DFT results

monoclinic disilver carbonate, self-localized electron | r2SCAN (remark: no self-trapped carrier was found) | trapping energy E$_{trap}$ 0.00 eV
stannite Cu2ZnSiTe4 (I-42m), self-trapped hole | r2SCAN+rVV10 (remark: no self-trapped carrier was found) | trapping energy E$_{trap}$ 0.00 eV